First-principles data

We ran r2SCAN+rVV10 on triclinic rhenium selenide sulfide (P-1) and found that its nearest neighbours (Re–S) is 2.30 Å and its nearest neighbours (Re–Se) is 2.49 Å.
When a (11-1)-oriented monoclinic HfGe2O6 surface (C2/c) (O termination above Ge) is calculated with r2SCAN meta-GGA, the outer atoms move out from slab middle (O) is -0.12 Å.
We ran HSE06 hybrid DFT on Bi-site Cr in monoclinic Sr4Bi2O9 (P2_1/c) (site 4e at 0.33 0.51 0.84) (remark: further charges may be stable) and found that its transition level above valence band (+1/0) is 1.38 eV and its transition level below conduction band (+1/0) is 0.98 eV.
When monoclinic trisilver tetroxide (P2_1/c) is calculated with r2SCAN meta-GGA, the net magnetic moment is 0.09 μB per atom.
When a (110)-oriented tetragonal HfTiN2 surface (P4/mmm) (HfTiN2 termination above HfTiN2) is calculated with r2SCAN meta-GGA, the outer atoms move out from slab middle (Hf) is -0.06 Å, the outer atoms move out from slab middle (Ti) is -0.21 Å and the outer atoms move out from slab middle (N) is 0.03 Å.
When the (0001) surface of Gd6BiO12 (R-3) (ending in 3 O over 3 O and 3 Gd) is calculated with r2SCAN meta-GGA, the surface energy is 0.87 J/m².
When a (10-10)-oriented hexagonal Zr9Mo4B surface (P6_3/mmc) (2 Zr termination above B) is calculated with r2SCAN meta-GGA, the work function is 3.45 eV.
When an Y-on-Ta antisite defect in T-yttrium orthotantalate (I4_1/a) (in the growth that favours it most) is calculated with r2SCAN with HSE06 band edges (remark: further charges may be stable), the formation energy with Fermi level at valence band top (charge 0) is 3.15 eV, the formation energy with Fermi level at valence band top (charge -1) is 4.32 eV and the formation energy with Fermi level at valence band top (charge -2) is 5.54 eV.
We ran r2SCAN meta-GGA on a (100)-oriented orthorhombic RbTaV2O8 surface (Pnma) (O termination above 2 O, from the bulk band edges) and found that its ionization potential is 8.05 eV.
We ran r2SCAN meta-GGA on a (010) slab of chalcocyanite (copper sulphate) (half a plane of Cu termination above O, from the bulk band edges) and found that its electron affinity is 6.56 eV.
When Ti-site Ag in rutile titanium(IV) oxide (P4_2/mnm) is calculated with HSE06 hybrid DFT, the transition level above valence band (-2/-3) is 1.86 eV and the transition level below conduction band (-2/-3) is 1.54 eV.
When a N-on-Al antisite defect in monoclinic YAl7N8 (Cm) (site 4b at 0.25 0.26 0.51, in the growth that favours it most) is calculated with r2SCAN with HSE06 band edges (remark: further charges may be stable), the formation energy with Fermi level at valence band top (charge -4) is 21.41 eV.